According to transition-state theory on rev-vdW-DF2//r²SCAN+rVV10, the reaction Mo(CO)6 → Mo(CO)5* + CO* at a full inhibitor layer of trimethylamine (bound by NMe3 → C3H8N* + ½ H2; 3.3 per nm²), less one molecule per cell, on bare Mo(110) (1.54 nm² cell, gas at 10 Pa) (remark: not checked against measurements; from a constrained structure, not a true saddle; the inhibitors move aside, over an unknown barrier; with estimated vibrations) has a log10 of the reverse rate constant in s⁻¹ (250 °C) of 9.0 and a log10 of the reaction probability per collision (250 °C) of 0.0.
According to r²SCAN, interstitial C at the (011) twin boundary in C54 TiSi2 (most stable site, one solute atom per 1.13 nm², with a the shortest axis and c the longest) has a shortest C-Si distance from the solute of 1.92 Å, a shortest C-Ti distance from the solute of 2.47 Å, a Bader charge of the C solute of -2.68 e and a Voronoi volume of the C solute of 9.0 Å³.
At the HSE06 on r²SCAN+rVV10 geometries level, (Zn, Ta)-codoped w-GaN with Zn on 4.17% and Ta on 2.08% of cation sites (stress-free, single Ga₄₅Zn₂TaN₄₈ special quasirandom structure, lowest-barrier path found without constraints for polarization reversal in 48 formula units) shows a calculated band gap (at the transition state) of 2.91 eV.
At the BEEF-vdW on rev-vdW-DF2 geometries level, an ordered monolayer of the phosphonic acid C11H26NO3P (R-PO(OH)2 → RPO3H* + ½ H2, R = 11-aminoundecyl) on pristine Cu(111) (1-molecule cell, 4.55 molecules/nm²) (remark: this kind of calculation missed its lab check; such changes were mostly too negative) shows a change in work function on coating of -0.32 eV.
At the r²SCAN+rVV10 level, vacancy-compensated Er-doped ZrO₂ (monoclinic, P21/c) with 6.25% Er on cation sites and 1.56% vacancies on O sites (polar-phase (001) in-plane lattice, ε∥ = +2%, this phase in its lowest-energy epitaxial orientation, single quasirandom Zr₃₀Er₂O₆₃ supercell) shows a mean Bader charge of Er of 2.21 e, a mean Bader charge of Zr of 2.68 e and a mean Bader charge of O of -1.35 e.
According to r²SCAN, an O atom (bonded to 2 In, 1 Ga and 1 Zn; 3.86 Å from the defect) at an O vacancy holding two H (charge +2; as one H on metal and a hydroxyl; the missing O was bonded to 1 In, 1 Ga and 1 Zn; nearest metals Ga at 1.8 Å, In at 2.4 Å, Zn at 2.5 Å, Zn at 3.0 Å and Ga at 3.6 Å) in amorphous InGaZnO4 (remark: not checked against measurements; a learned potential made the glass; without the cell's charged background, about 0.2 eV higher per unit of positive charge; with the core hole its sign may differ) has an initial-state O 1s binding-energy shift (relative to its element's mean in the defect-free film) of -0.03 eV and an initial-state O 1s binding-energy shift (relative to the same atom without the defect) of 0.06 eV.
According to HSE06-D3(BJ)//r²SCAN+rVV10, the reaction Zn* + CO(g) → Zn(CO)* at a top Zn atom (originally bonded to 4 F and 1 O) on fluorinated wurtzite ZnO(101̄0) with 11.9 F/nm² (1.34 nm² surface cell) (remark: not checked against measurements; the surface is metastable, as it has a lower form) has a reaction energy of the ligand's uptake of -0.25 eV.
According to TASK on r²SCAN geometries, Ge (Fd-3m) doped with 0.781 at.% substitutional As (3.4×10²⁰ cm⁻³) (periodic neutral impurities, r2SCAN lattice of the undoped host, spin-orbit coupling neglected, conduction band minimum taken at the L point) (remark: the same calculation in HSE06 missed its lab check) has a rise of the absorption edge (undoped host with as many electrons in rigid bands) of 0.375 eV, an optical effective mass (undoped host with as many electrons in rigid bands) of 0.150 m_e and a unscreened plasma energy (undoped host with as many electrons in rigid bands) of 1.77 eV.
At the r²SCAN-D4//ωB97X-D3(BJ) level, the gas-phase dissociative electron attachment e⁻ + Hf(NH2)(NMe2)3 → Hf(NH2)(NMe2)2 + NMe2⁻ (remark: not checked against measurements) shows a thermochemical threshold energy at 0 K of 3.40 eV.
According to r²SCAN+rVV10//rev-vdW-DF2, H loss from BHN(C(CH₃)(NCH₃))(CH₃)* to give BN(C(CH₃)(NCH₃))(CH₃)* + H* on the Ru(0001) facet (remark: not checked against measurements) has a reaction energy (each species adsorbed separately) of -0.06 eV.
According to harmonic transition-state theory on r²SCAN+rVV10//rev-vdW-DF2, the reaction Rh(acac)3* → Rh(acac)2* + acac* on Rh(111) precovered with 7.6 H per nm² (1.57 nm² cell, acac: acetylacetonate) (remark: the same calculation in rev-vdW-DF2 missed its lab check on clean surfaces' barriers; the energy of spin polarization is rev-vdW-DF2's; no saddle, and the path may rise further; the slab's lower magnetic state isn't used; may be too fast, as any rise to the separated fragments isn't counted) has a log10 of the forward rate constant in s⁻¹ (200 °C) of -2.1, a log10 of the forward rate constant in s⁻¹ (300 °C) of 0.6 and a log10 of the forward rate constant in s⁻¹ (400 °C) of 2.5.
At the ωB97M(2)//PBE0-D3(BJ) level, the gas-phase reaction ReCp(CO)2(NMe3) → ReCp(CO)(NMe3) + CO (remark: not checked against measurements) shows a bond dissociation enthalpy at 298 K of 271.1 kJ/mol.